First-principles data

HSE06-D3(BJ)//r²SCAN+rVV10 gives the etch step (*Si)(*SiH)2SiH + H2O(g) → (*Si)(*SiH)SiH(OH) + *SiH2 (H2O breaking the Si-Si chain bond) on Si(110), with one H on each top Si atom (1.25 nm² cell) (remark: not checked against measurements) an E_ads = E(surface + reactant) − E(surface) − E(reactant) of -0.12 eV and a reaction energy from separated reactants to product of 0.31 eV. rev-vdW-DF2//r²SCAN+rVV10 predicts that the reaction O-H* + Hf(MeCp)2Me(OMe) → O-Hf(MeCp)2Me* + MeOH (first ligand exchange) on α-cristobalite SiO₂(101) with 4.9 single Si-OH groups per nm² (1.63 nm² cell) (remark: not checked against measurements) has an adsorption energy before reaction, E(adsorbed) − E(separated) of -0.98 eV, an overall reaction energy, from separated reactants to separated products of -0.57 eV, a best-site reaction energy including product desorption, from separated reactants to separated products (best of the sites found) of -0.70 eV, a reaction energy ΔE, separated reactants → adsorbed products (before desorption) of -1.26 eV and a desorption energy of the gas-phase product of 0.69 eV.